Computed values

La2Pt3InSi4 (space group C222), As substituting for Si (site 3 of 3), 1 in 12
functional: SOGGA
density of states N(E) averaged over approximately EF ± 0.4 eV: 0.295 states/eV per atom

Ru2Al3 (space group I4/mmm), Bi substituting for Al (next to 6 Al and 8 Ru), 1 in 15
functional: r2SCAN+SOC
density of states N(E) averaged over approximately EF ± 0.4 eV: 0.218 states/eV per atom

VN (space group I41md), (110) surface, 7.5 Å film
functional: LDA
electron affinity χ: 3.6 eV

ZrMoN2 (space group Pnma, orthorhombic), B-on-N substitution (next to 3 Mo and 3 Zr), sublattice concentration 1/16
functional: PBEsol
substitutional energy: 1.5 eV

LaRhPdSbAs (space group P4/nmm), (100) surface, 4.5 Å film
functional: PBEsol
electron work function: 3.9 eV

Sn3Si5Ge8 (space group Pm), Ga substituting for Si (site 3 of 5), 1 in 10
functional: r2SCAN
a-axis length: 7.058 Å
lattice constant b: 4.061 Å
c: 13.60 Å
average distance from the dopant site to its 4 nearest neighbors: 2.457 Å
relative variation of the volume per atom: 0.230 %

ordered Mg0.25Cd0.25Zn0.5O (space group P-42m, tetragonal), Al-on-Mg substitution, sublattice concentration 1/4
functional: r2SCAN
a-axis length: 4.712 Å
c: 4.598 Å
average distance from the dopant site to its 4 nearest neighbors: 1.794 Å
relative variation of the volume per atom: -0.396 %

GeTe (space group P3m1, trigonal), 2D slab, 3 ML
functional: rVV10
remark: doubtful
ionisation energy: 5.0 eV

VCoPt14 (space group P4/mmm, tetragonal)
functional: BEEF-vdW
density of states N(E) averaged over approximately EF ± 0.4 eV: 1.259 states/eV per atom
spin polarisation in the vicinity of the Fermi level: -10.07 %
maximum atom-resolved spin moment: 2.052 μ_B

CrRu5 (space group Cm, monoclinic), neutral vacancy on the Ru sublattice (site 2 of 5), simulation box of 36 atoms
functional: PBEsol
density of states N(E) averaged over approximately EF ± 0.4 eV: 0.946 states/eV per atom

In2PBi (space group I-42d, tetragonal), Sb-on-Bi substitution, sublattice concentration 1/8
functional: HSE06
remark: doubtful: the k-points may have missed a band edge, or a crossing of bands
calculated HOMO-LUMO gap: 0.000 eV

Pb3CdTe4(11-20) (space group R-3m, rhombohedral), 6.7 Å thick film
functional: HSE06
electron affinity χ: 4.1 eV